transition-state theory on rev-vdW-DF2//r2SCAN+rVV10 predicts that the reaction N-H* + MoCl5 → N-MoCl4* + HCl at a full inhibitor layer of dichlorodimethylsilane (bound by SiMe2Cl2 + H* → SiC2H6Cl* + HCl; 2.6 per nm²), less one molecule per cell, on a-Si₃N₄ with 4.3 NH₂/nm² and 4.3 NH/nm² (1.16 nm² supercell, gas pressure 10 Pa) (remark: not checked against measurements; its edge-sharing tetrahedra may be unusually reactive; one patch of a glass that a learned potential made; the slab has a lower form; with estimated vibrations) has an Arrhenius activation energy for reaction from the adsorbed state (400 °C) of 1.13 eV, a log10(k/s⁻¹) from the adsorbed state at 400 °C of 4.8, a log10 of the rate constant of the reverse reaction in s⁻¹ at 400 °C of 5.3 and a log10 of the reactive sticking probability at 400 °C of -6.5.

PBEsol ΔSCF on r2SCAN+rVV10 geometries gives a C atom (in C3H7Cl3MoO; bonded to 3 H and C; one of 2 alike) of the adsorbed product of the step O-MoCl4* + iPrOH → O-MoCl3(OiPr)* + HCl (earlier: MoCl5 binds at O-H and loses Cl as HCl) on (101) surface of α-cristobalite SiO₂ with a single-silanol density of 4.9 nm⁻² (coverage = 0.61/nm2) (remark: not checked against measurements; the product may have lower forms) a core-level C 1s binding-energy shift (relative to C bonded to 3 H and C in gaseous iPrOH) of -0.15 eV.

DD-PBE0 gives H_i in a-Ga-Zn-O (Ga:Zn = 1:1) (sample #2 (162 atoms), Fermi level at the CBM, relative to ½H₂) (remark: a learned potential made the glass; the activation energy is too high, to judge by measurements) a sum of the lowest formation energy and the long-range migration barrier, charge +1 of 1.40 eV.

TASK on r2SCAN geometries gives Si (Fd-3m) doped with 0.463 at.% substitutional Te (2.3×10²⁰ cm⁻³) (regularly spaced neutral dopants, constrained to the pristine r2SCAN cell, no SO coupling) (remark: not checked against measurements; its carriers are neither clearly free nor bound) a computed average position of the impurity-derived gap band with respect to the valence band top of 0.97 eV, a computed E_min − E_VBM for the impurity band in the gap of 0.80 eV, a computed E_top − E_VBM for the impurity band in the gap of 1.01 eV, an occupied fraction of the impurity-derived gap states of 84 %, a projection of the in-gap impurity band onto the Te atom of 12 % and a contribution from the neighbours of Te to the impurity band in the band gap of 28 %.

DFT-r2SCAN gives polar o-HfO₂ with 6.25% of the cations replaced by Lu and 1.56% of the O sites left vacant as compensation ((001) layer strained biaxially by 0%, random alloy modelled by a single Hf₃₀Lu₂O₆₃ SQS, no domain walls, long axis as 1 and polarization direction as 3, fluorite taken as the nonpolar reference) (remark: not checked against measurements) an elastic stiffness coefficient c11 (Voigt notation) of 372 GPa, an elastic stiffness coefficient c22 (Voigt notation) of 400 GPa, an elastic stiffness coefficient c33 (Voigt notation) of 400 GPa, an elastic stiffness coefficient c23 (Voigt notation) of 131 GPa, an elastic stiffness coefficient c13 (Voigt notation) of 112 GPa and an elastic stiffness coefficient c12 (Voigt notation) of 145 GPa.

rev-vdW-DF2 predicts that splitting of Ti(NH₂)Br₄* into TiBr₄* + NH₂* on the mixed nitrogen/titanium-terminated TiN(100) surface (remark: this method missed its lab check) has a barrier height from the adsorbed reactant to the transition state of 1.10 eV.

LAK on r2SCAN geometries predicts that an In atom (neighbours O at 2.12, 2.12, 2.14, 2.18 and 2.53 Å; H at 2.23 Å; nearest metal In at 3.37 Å; 2.23 Å from the defect) at interstitial H (charge 0; as H on metal; nearest metals Zn at 1.7 Å, In at 2.2 Å, In at 2.8 Å, In at 3.0 Å and Ga at 3.2 Å) in amorphous phase of In-Ga-Zn-O with 10:1:1 cation stoichiometry (remark: a learned potential made the glass; the structure isn't a minimum in HSE06; the isotropic part lacks core polarization; this form is never the stable one in HSE06) has an a_iso(¹¹⁵In) of -94.0 MHz, a principal value of A(¹¹⁵In) with the smallest magnitude of -81.0 MHz, a ¹¹⁵In hyperfine coupling tensor principal component (intermediate in magnitude) of -99.0 MHz and a largest-magnitude principal value of the ¹¹⁵In hyperfine tensor of -103 MHz.

RPBE//rev-vdW-DF2 gives IrO(EtCp) adsorbed on Ir(211) (remark: the same calculation in rev-vdW-DF2 missed its lab check) an E_f (vs. Ir(s), CH₄(g), H₂O(g), H₂(g)) of 8.01 eV.

ωB97X-D3(BJ) gives the encounter complex for gas-phase conversion of MoCl₄ and SiH₂I₂ into MoCl₃I and SiH₂ClI by ligand exchange (triplet electronic state) a d(Si–Cl) for the bond formed by the reaction of 3.38 Å and a MBO of the Si–Cl bond that forms in the reaction of 0.05.

DFT-HSE06 gives wurtzite GaN alloyed with Be and Hf at 12.5% and 12.5% of the cation sites, respectively (fully relaxed, single Ga₃₆Be₆Hf₆N₄₈ SQS) (remark: not checked against measurements) an a of 3.205 Å and a c-axis lattice constant of 5.102 Å.

RPBE//r2SCAN+rVV10 gives the reaction O(surface) + 1/2 S2(g) → S(surface) + 1/2 O2(g) on initially bare bixbyite In2O3(111), after replacing 10.1 O per nm² by S (periodic surface cell, 1.78 nm² in area) (remark: not checked against measurements; a rebuilt layer, which a real surface needn't reach) an integral reaction energy at this coverage, averaged from zero coverage of 1.05 eV.

r2SCAN on an unrelaxed geometry taken from a crystal gives gaseous Cu(C8H15N2)2 (C8H15N2 has SMILES CC[N-]C(C)=CC(C)=NC) (from the crystal with space group P-1, 4 formula units per primitive cell) an energy of the S = 3/2 state relative to the S = 1/2 state of 248 kJ/mol.

r2SCAN ΔSCF on r2SCAN+rVV10 geometries predicts that a surface Ni atom (bonded to 6 Al and 4 Ni, and to Cl of the adsorbate; 0.1 Å below the adsorbate-free surface's top heavy atom; one of 2 alike) beside adsorbed atomic Cl on bare (110) face of NiAl (coverage = 1.08/nm2) (remark: its lab check passed, but had no case like this) has a Ni 2p3/2 binding energy (referenced to the Fermi level, calibrated to one measured line) of 852.42 eV, a XPS chemical shift of Ni 2p3/2 from the substrate component of -0.45 eV, an initial-state Ni 2p3/2 chemical shift referenced to the substrate signal of -0.38 eV and a final-state relaxation term in BE(Ni 2p3/2) − BE(substrate Ni 2p3/2) of -0.07 eV.

DFT-r2SCAN predicts that a Ga atom (neighbours O at 1.83, 1.85 and 1.87 Å; H at 1.61 Å; nearest metal Zn at 2.87 Å; 1.61 Å from the defect) at an O vacancy holding two H (charge 0; as two H on metals; the missing O was bonded to 2 Ga and 1 Zn; nearest metals Zn at 1.9 Å, Ga at 1.9 Å, Ga at 2.1 Å, Ga at 3.0 Å and Ga at 3.1 Å) in amorphous phase of In-Ga-Zn-O with 1:1:4 cation stoichiometry (remark: such values missed their lab check; a learned potential made the glass; includes a lasting rearrangement of the glass) has a NQCC C_Q for Ga-71 of -13.6 MHz and an electric-field-gradient (EFG) asymmetry η of 0.38.

r2SCAN+rVV10 predicts that the reaction [C2H5O]* + Mo(cht)(CO)3 → [C2H5O]Mo(cht)(CO)2* + CO (Mo(cht)(CO)3 = tricarbonyl(cycloheptatriene)molybdenum) at a full inhibitor layer of ethanol (bound by EtOH → C2H5O* + ½ H2; 5.9 per nm²), less one molecule per cell, on clean Mo(110) (1.54 nm² of surface per supercell) (remark: not checked against measurements; from a constrained structure, not a true saddle; the reference layer relaxed to a lower form; the top may be a constrained point on the way into the layer) has an energy of the transition state with respect to the separated reactants of 0.73 eV.

B2GP-PLYP-D3(BJ)//ωB97X-D3(BJ) predicts that the gas-phase dissociative ionization e⁻ + PH(NMe2) → PH⁺ + NMe2 + 2 e⁻ (remark: not checked against measurements) has an Eth (thermochemical, 0 K) of 12.97 eV.

r2SCAN+rVV10 + harmonic transition-state theory on rescaled rev-vdW-DF2 geometries and vibrations predicts that outward hopping of atomic F at the Ru(0001) facet (1.7 F atoms/nm², from its most stable site 2.15 to 4.3 Å deep to that on the surface) (remark: not checked against measurements) has a decimal logarithm of the rate constant k in reciprocal seconds at 200 °C of -2.6, a decimal logarithm of the rate constant k in reciprocal seconds at 300 °C of 0.1 and a decimal logarithm of the rate constant k in reciprocal seconds at 400 °C of 2.0.

DFT-HSE06 gives tetragonal (P42/nmc) ZrO₂ co-doped with 6.25 at.% Lu and 6.25 at.% Ta (cation basis) (fully relaxed, single Zr₂₈Lu₂Ta₂O₆₄ SQS) (remark: not checked against measurements) a computed E_gap (counting any defect levels) of 5.57 eV.

DFT-r2SCAN gives an O atom (neighbours Ga at 1.85 Å (which has 3 O), Ga at 1.91 Å (5 O), Zn at 1.95 Å (4 O); 2.86 Å from the defect) at an O vacancy (charge +1; the missing O was bonded to 3 Ga; nearest metals Ga at 1.7 Å, Ga at 1.8 Å, Ga at 2.3 Å, Ga at 3.4 Å and Ga at 3.4 Å) in gallium zinc oxide (amorphous, 5 Ga per 1 Zn) (remark: a learned potential made the glass; this form is never the stable one in HSE06) a s-orbital spin population in the atom's PAW sphere of 0.007 electrons and a p-orbital spin population in the atom's PAW sphere of 0.069 electrons.

rev-vdW-DF2//r2SCAN+rVV10 predicts that Al(NMe2)3 adsorbed on bare monoclinic HfO2(-111) (undissociated, 0.76 molecules/nm²) (remark: not checked against measurements; counts from the monomer, though the vapour can be largely dimers) has an adsorption energy, defined as E(adsorbate/surface) − E(surface) − E(free adsorbate) of -3.69 eV.

PBE0-D3(BJ)//ωB97X-D3(BJ) gives the ionizing electron–CoBr(CO)₂ collision in the gas phase that yields the CoBr(CO) cation, a neutral CO fragment and 2 free electrons (remark: not checked against measurements) an Eth (thermochemical, 0 K) of 9.76 eV.

LAK + Boltzmann transport with a constant mean free path gives NbReSi (Ima2) (r2SCAN structure, axes c < a < b) (remark: the same calculation in r2SCAN missed its lab check; the mean Hall coefficient's sign depends on the scattering that is assumed) an ordinary RH at 295 K (H ∥ a, low-field limit, negative if electron-like) of 14.4 ×10⁻¹⁰ m³/C, an ordinary Hall coefficient for B ∥ b and ωcτ ≪ 1 at 295 K (RH < 0 for electrons) of -7.92 ×10⁻¹⁰ m³/C, a RH (ordinary, B → 0, B ∥ c, T = 295 K, negative if electron-like) of 5.39 ×10⁻¹⁰ m³/C and a direction-averaged initial slope dρ_H/dB of the ordinary Hall resistivity at 295 K (negative if electron-like) of 3.95 ×10⁻¹⁰ m³/C.

HSE06 on r2SCAN geometries gives a Zn atom (neighbours O at 1.93, 1.98, 1.98 and 1.99 Å; nearest metal Zn at 2.89 Å; 4.16 Å from the defect) at interstitial H (charge 0; as H on metal; nearest metals Zn at 1.7 Å, Zn at 1.8 Å, Zn at 3.1 Å, Zn at 3.3 Å and Ga at 3.3 Å) in amorphous Ga-Zn oxide (Ga:Zn = 1:5) (remark: a learned potential made the glass; the structure isn't a minimum in HSE06; this form is never the stable one in HSE06) a s-orbital spin population in the atom's PAW sphere of -0.004 electrons, a p-orbital spin population in the atom's PAW sphere of 0.002 electrons and a d-orbital spin population in the atom's PAW sphere of 0.012 electrons.

rev-vdW-DF2 on r2SCAN+rVV10 geometries predicts that the reaction Si-N + NH3 → Si-NH2 + H-N of one molecule with one Si-N bond in a-SiCN:H with 21 at.% H (modeled as Si₄₆N₃₂C₂₆H₂₈) (for one 1.84 Å bond between the attacked Si (bound to 1 N, 3 C) and the leaving N (bound to 3 Si, at 84° and 132° to the bond), selected for a low-energy transition state) (remark: not checked against measurements; the glass is a bond-switching model; this glass's gap and easiest reactions may be those of defects) has an energy of the molecular precursor state relative to the gas-phase molecule plus the empty glass of -0.20 eV.